Calculations on ZnCeRbS3 in Cmcm, no. 63 with r2SCAN+rVV10 shifted to the HSE06 gap yield a direct absorption onset at α = 1 μm⁻¹ of 3.34 eV, a calculated optical absorption onset relative to Eg of 0.04 eV, a direct absorption onset at α = 10 μm⁻¹ of 5.54 eV, a direct absorption coefficient at 589 nm of 0.00 per μm and a η_max of an ideal 0.5 μm thick solar cell (direct transitions only) of 1.4 %.

With r²SCAN, we obtain for Ca2MgRuO6 in C2/m a magnetisation μ0M of 0.20 T and a DOS spin polarization at EF of 100 %.